First-principles data

* LiPbPuO5 (C2/c): HSE06 theoretical band gap 2.82 eV
* ordered GaSe0.5S0.5 (P-3m1, No. 164): r2SCAN+rVV10 theoretical band gap 1.70 eV